DFT results

1. amorphous oxide with a metal composition of In:Ga:Zn = 3:2:1, O atom (bonded to 3 In and 1 Ga; 2.98 Å from the defect) at an O vacancy holding one H (charge -1; as H on metal; the missing O was bonded to 2 In and 1 Ga; nearest metals In at 1.9 Å, In at 2.1 Å, Ga at 2.4 Å, Ga at 3.3 Å and Ga at 3.4 Å): LAK on r²SCAN geometries (remark: such values missed their lab check; a learned potential made the glass; it may ionize in a larger cell; metals trap two of the electrons, and in HSE06 such forms are almost never as stable as charge +1) nuclear quadrupole coupling constant C_Q of ¹⁷O 3.07 MHz
2. amorphous In-Ga-Zn oxide (In:Ga:Zn = 3:1:1), O atom (bonded to 2 In and 2 Zn; 2.88 Å from the defect) at an O vacancy holding two H (charge 0; as two H on metals; the missing O was bonded to 3 In and 1 Zn; nearest metals In at 2.1 Å, In at 2.1 Å, Zn at 2.3 Å, In at 2.5 Å and Zn at 2.9 Å): LAK on r²SCAN geometries (remark: such values missed their lab check; a learned potential made the glass) nuclear quadrupole coupling constant C_Q of ¹⁷O 2.66 MHz
3. amorphous gallium zinc oxide with an atomic Ga:Zn ratio of 1:1, O atom (bonded to 2 Ga and 2 Zn; 3.14 Å from the defect) at interstitial H (charge -1; as H on metal; nearest metals Zn at 1.7 Å, Zn at 1.7 Å, Ga at 2.6 Å, Ga at 3.0 Å and Zn at 3.4 Å): LAK on r²SCAN geometries (remark: such values missed their lab check; a learned potential made the glass; the structure isn't a minimum in HSE06; usually not the lowest form at this charge) nuclear quadrupole coupling constant C_Q of ¹⁷O -3.45 MHz
4. amorphous gallium zinc oxide with an atomic Ga:Zn ratio of 1:2, O atom (bonded to 4 Zn; 3.34 Å from the defect) at interstitial H (charge -1; as a hydroxyl; nearest metals Zn at 2.4 Å, Zn at 2.4 Å, Zn at 2.4 Å, Zn at 2.7 Å and Ga at 2.9 Å): r2SCAN (remark: such values missed their lab check; a learned potential made the glass; it may ionize in a larger cell; metals trap two of the electrons, and in HSE06 such forms are almost never as stable as charge +1; includes a lasting rearrangement of the glass) nuclear quadrupole coupling constant C_Q of ¹⁷O -1.20 MHz, EFG asymmetry parameter η 0.83
5. amorphous oxide with a metal composition of In:Ga:Zn = 2:3:1, O atom (bonded to 2 In and 1 Ga; 2.75 Å from the defect) at an O vacancy with one H 2.9 Å away (charge -1; as H on metal; the missing O was bonded to 2 In and 2 Ga; the metals nearest to the vacant site are Zn at 0.9 Å, In at 2.2 Å, In at 2.4 Å, Ga at 2.6 Å and Zn at 3.4 Å): HSE06 on r²SCAN geometries (remark: such values missed their lab check; a learned potential made the glass; metals trap two of the electrons, and in HSE06 such forms are almost never as stable as charge +1) nuclear quadrupole coupling constant C_Q of ¹⁷O 4.68 MHz
6. amorphous oxide with a metal composition of In:Ga:Zn = 5:1:6, O atom (bonded to 2 In and 1 Zn; 2.44 Å from the defect) at an O vacancy holding one H (charge -1; as H on metal; the missing O was bonded to 3 In and 1 Ga; nearest metals In at 2.2 Å, In at 2.6 Å, Ga at 2.7 Å, In at 2.8 Å and In at 3.3 Å): HSE06 on r²SCAN geometries (remark: such values missed their lab check; a learned potential made the glass; it may ionize in a larger cell; metals trap two of the electrons, and in HSE06 such forms are almost never as stable as charge +1) nuclear quadrupole coupling constant C_Q of ¹⁷O 2.69 MHz
7. amorphous indium gallium oxide with an atomic In:Ga ratio of 1:5, O atom (bonded to 3 Ga; 3.61 Å from the defect) at interstitial H (charge +1; as a hydroxyl; nearest metals Ga at 2.4 Å, Ga at 2.6 Å, Ga at 2.9 Å, Ga at 2.9 Å and In at 3.1 Å): LAK on r²SCAN geometries (remark: such values missed their lab check; a learned potential made the glass; includes a lasting rearrangement of the glass) nuclear quadrupole coupling constant C_Q of ¹⁷O 3.65 MHz
8. amorphous In-Ga-Zn oxide (In:Ga:Zn = 1:3:6), O atom (bonded to 1 Ga and 2 Zn; 2.40 Å from the defect) at an O vacancy holding two H (charge 0; as two H on metals; the missing O was bonded to 1 Ga and 3 Zn; nearest metals Ga at 1.6 Å, Zn at 2.1 Å, Zn at 2.2 Å, Zn at 2.7 Å and Zn at 3.4 Å): LAK on r²SCAN geometries (remark: such values missed their lab check; a learned potential made the glass) nuclear quadrupole coupling constant C_Q of ¹⁷O 5.87 MHz
9. amorphous oxide with a metal composition of In:Ga:Zn = 4:1:1, O atom (bonded to 4 In; 3.39 Å from the defect) at an O vacancy (charge +2; the missing O was bonded to 4 In; nearest metals In at 2.0 Å, In at 2.6 Å, In at 2.6 Å, In at 2.7 Å and In at 3.6 Å): HSE06 on r²SCAN geometries (remark: such values missed their lab check; a learned potential made the glass; includes a lasting rearrangement of the glass) nuclear quadrupole coupling constant C_Q of ¹⁷O -2.38 MHz
10. amorphous gallium zinc oxide with an atomic Ga:Zn ratio of 1:5, O atom (bonded to 1 Ga and 2 Zn; 3.69 Å from the defect) at an O vacancy holding one H (charge +1; as H on metal; the missing O was bonded to 5 Zn; nearest metals Zn at 1.9 Å, Zn at 2.3 Å, Zn at 2.3 Å, Zn at 2.4 Å and Zn at 2.7 Å): LAK on r²SCAN geometries (remark: such values missed their lab check; a learned potential made the glass) nuclear quadrupole coupling constant C_Q of ¹⁷O 3.98 MHz
11. amorphous oxide with a metal composition of In:Ga:Zn = 2:1:1, O atom (of a hydroxyl; neighbours Ga at 1.88 Å (which has 4 O), Ga at 1.92 Å (5 O); H at 0.981 Å; 0.98 Å from the defect) at interstitial H (charge +1; as a hydroxyl; nearest metals Ga at 2.4 Å, Ga at 2.6 Å, Ga at 2.8 Å, In at 3.1 Å and Zn at 3.1 Å): r2SCAN (remark: such values missed their lab check; a learned potential made the glass; the sign means little, as η is near 1) nuclear quadrupole coupling constant C_Q of ¹⁷O 7.36 MHz, EFG asymmetry parameter η 0.84
12. amorphous In-Zn oxide (In:Zn = 1:1), O atom (bonded to 3 In and 1 Zn; 3.13 Å from the defect) at interstitial H (charge -1; as H on metal; nearest metals Zn at 1.7 Å, In at 1.9 Å, Zn at 2.9 Å, Zn at 3.3 Å and Zn at 3.4 Å): LAK on r²SCAN geometries (remark: such values missed their lab check; a learned potential made the glass; usually not the lowest form at this charge; includes a lasting rearrangement of the glass) nuclear quadrupole coupling constant C_Q of ¹⁷O -1.30 MHz